{"formula": "Ga₃AlP₂As₂", "sg": "P3m1, #156", "case": "+2.4% uniaxial strain along [1-100]", "xc": "DFT (r2SCAN)", "cell parameter a [angstrom]": 3.987, "c lattice constant [angstrom]": 12.89, "density ρ [g/cm^3]": 4.259, "nearest-neighbor distance averaged over all atoms [angstrom]": 2.395, "shortest center-to-vertex distance in the Al coordination polyhedron [angstrom]": 2.396, "maximum first-shell bond length around aluminum [angstrom]": 2.466}
{"formula": "WGe2", "sg": "I4/mmm", "xc": "v2-sregTM", "mean density of states in a window of roughly ±0.2 eV centred on EF [states/eV per atom]": 0.242, "avg. Fermi velocity vF [10⁵ m/s]": 4.456}
{"formula": "NiCu7", "sg": "Fm-3m", "case": "on the lattice of PdCu7", "xc": "DFT-PBEsol", "mean density of states in a window of roughly ±0.2 eV centred on EF [states/eV per atom]": 0.345, "largest on-site spin moment [Bohr magnetons]": 0.000}
{"formula": "LuCuAl", "sg": "P63/mmc", "xc": "r²SCAN+SOC", "mean density of states in a window of roughly ±0.2 eV centred on EF [states/eV per atom]": 0.494}